Computed values

Within r2SCAN, ZnTe (F-43m) with Cu on 6.25% of the Zn sites (1.1×10²¹ cm⁻³) (periodic array of neutral dopants, at the undoped r2SCAN+rVV10 lattice, site symmetry -43m) (remark: not checked against measurements) is found to have a mean nearest-neighbor distance of Cu of 2.563 Å, a displacement of Cu from the lattice site of 0.00 Å and a mean nearest-neighbor distance of the replaced atom in the undoped host of 2.633 Å.